Computed values

Fe₃Ga₂InNb₃Ni₃ (No. 44) was studied in DFT (r2SCAN), where its mean distance from In to its 8 nearest neighbours equals 2.672 Å.

Within DFT (r2SCAN), Zr3Ru3Ir3AlIn2 (Imm2) is found to have a mean distance from In to its 8 nearest neighbours of 2.805 Å.